At the r2SCAN+rVV10 level, ThNi<sub>2</sub>(0001) (P6/mmm) grown on MoSi<sub>2</sub>(110) (I4/mmm) shows a work per unit area to separate the interface into two free surfaces of 4.05 J m⁻², a shortest nearest-neighbor distance across the interface of 2.27 Å and a contact potential across the interface of 0.630 eV.
At the r2SCAN meta-GGA level, CaCu2O2 (I41/amd) shows an enthalpy of formation of -1.54 eV per atom.
According to r2SCAN+rVV10, Rb2PtCl6 (111) covered by Yb3Si5 (10-10) has a shortest nearest-neighbor distance across the interface of 2.60 Å and an interface dipole (ID) of -2.03 eV.
At the r2SCAN meta-GGA level, PdSi on AlGaSb2(001) shows an areal energy density of the interface of 0.365 J m⁻².
At the r2SCAN+rVV10 level, Zr(0001) (P6<sub>3</sub>/mmc) grown on Tm<sub>2</sub>O<sub>2</sub>S(0001) (P-3m1) shows a shortest nearest-neighbor distance across the interface of 2.21 Å and an interface dipole (ID) of 1.88 eV.
According to r2SCAN+rVV10, monolayer BiOI on ZrTe2 has an unrelaxed separation energy per unit area of 0.217 J m⁻², an interlayer distance of 3.68 Å, a WF of the contact of 5.04 eV and a change in vacuum level upon adsorption of the 2D material of -0.0930 eV.
At the r2SCAN meta-GGA level, the zirconium sulfide Zr<sub>2</sub>S (P6<sub>3</sub>/mmc) shows a first-step magnesium uptake by weight of starting material of 11.3 %.
According to r2SCAN meta-GGA, amorphous SiO2/HfO2 with an oxide layer of 50% Ge and 50% Ho (remark: a learned potential made the glass) has a V<sub>t</sub> shift of -0.225 V, an additional thickness of 2.60 Å and a ΔE per cation vs. crystalline oxide of 0.129 eV.
At the r2SCAN+rVV10 with HSE06 band edges level, Pn-3m Ag2O(100) on P-3m1 SnSe2(0001) shows a valence band offset of Ag<sub>2</sub>O with respect to SnSe<sub>2</sub> of 0.566 eV and a conduction band offset of Ag<sub>2</sub>O with respect to SnSe<sub>2</sub> of 0.328 eV.
According to r2SCAN+rVV10, Au(111) (Fm-3m) grown on BiTaO<sub>4</sub>(010) (Pnna) (remark: this method failed a lab check: work of separation) has a work per unit area to separate the interface into two free surfaces of 0.472 J m⁻².
At the r2SCAN+rVV10 level, MoSi<sub>2</sub>(110) (I4/mmm) grown on Zr<sub>5</sub>Ge<sub>3</sub>(0001) (P6<sub>3</sub>/mcm) shows a work per unit area to separate the interface into two free surfaces of 3.70 J m⁻², a shortest nearest-neighbor distance across the interface of 2.47 Å and a contact potential across the interface of 1.11 eV.
According to r2SCAN+rVV10, Fm-3m Al(100) on P6/mmm HfB2(11-20), fit 4 has a work per unit area to separate the interface into two free surfaces of 3.32 J m⁻², a shortest nearest-neighbor distance across the interface of 2.23 Å and a contact potential across the interface of -0.211 eV.
According to r2SCAN+rVV10, P4/mmm FePt(001) on P63mc GaN(11-20) has a shortest nearest-neighbor distance across the interface of 1.98 Å and an interface dipole (ID) of 0.385 eV.
At the r2SCAN+rVV10 with HSE06 band edges level, R-3m PtTe(0001) on F-43m BAs(111)B (remark: this method failed a lab check: a barrier's change between two metals on one substrate) shows a barrier height Φ<sub>Bn</sub> of 1.27 eV and a barrier height Φ<sub>Bp</sub> of 0.483 eV.
According to r2SCAN meta-GGA, AlAs(110) with a Mo overlayer has an areal energy density of the interface of 1.40 J m⁻².
At the r2SCAN+rVV10 level, Au(111) on top of rhombohedral trifluoride-type AlF<sub>3</sub>(11−20) shows an interfacial distance of 2.91 Å.